First-principles data

Ga4AlBAs6 [P3m1] (+1% biaxial strain in the (11-20) plane) was studied in vdW-DF2, where its atomic volume equals 24 Å3/atom. keatite (SiO2) (-0.75% uniaxial strain along [001]) was studied in HSE, where its calculated VBM–CBM gap equals 7.5 eV. Experimentally, unstrained SiO2 (phase not stated) has a band gap of 9.0 eV (indirect). Within B1WC, indium aluminum gallium phosphide (In6AlGaP8) [Amm2] is found to have a calculated VBM–CBM gap of 1.8 eV. Within PBEsol+DMFT, ilmenite NiTiO3 is found to have a calculated VBM–CBM gap of 3.6 eV. MgSn5O6 [P4mm] was studied in r²SCAN, where its calculated direct band gap equals 1.625 eV. sodium iron bismuth oxide (NaFe2BiO6) [R3] (spins alternating (0001) planes) was studied in r²SCAN, where its net magnetization equals 0.2 μ_B/atom. molybdenum arsenide (Mo2As3) [C2/m] (+1.6% biaxial strain in the (001) plane) was studied in GGA-PBEsol, where its calculated VBM–CBM gap equals 0.0 eV. PtSSe [P3m1] (+1.5% biaxial strain in the (0001) plane) was studied in rev-vdW-DF2, where its density of states N(E) averaged over approximately E_F ± 0.4 eV equals 0.249 states/eV per atom, its E_strained − E_unstrained equals 4.821 meV atom⁻¹ and its half-trace of the in-plane stress tensor (compression negative) equals 2.676 GPa. Within HSE, cadmium zirconium nitride (CdZrN2) [I4_1/amd] (on the lattice of MgZrN2) is found to have a calculated VBM–CBM gap of 1.2 eV. the Ca-Mg-Lu compound CaMg6Lu [P-6m2] was studied in GGA-PBEsol, where its density of states N(E) averaged over approximately E_F ± 0.2 eV equals 0.766 states/eV per atom, its arithmetic mean of the Voigt and Reuss shear moduli equals 15.72 GPa, its aggregate Young's modulus Y (VRH) equals 41.26 GPa, its single-crystal elastic constant C11 equals 54.98 GPa, its single-crystal elastic constant C12 equals 38.50 GPa and its single-crystal elastic constant C13 equals 15.54 GPa. Within HSE06+BSE, C3F5AuClN [P2_1/m] is found to have a lowest direct exciton binding energy of 2.041 eV and an E_opt (first bright exciton) of 2.464 eV. Within GGA-PBEsol, SrPt2PbGe [P4/nmm] is found to have a heat of formation of -0.7 eV atom⁻¹.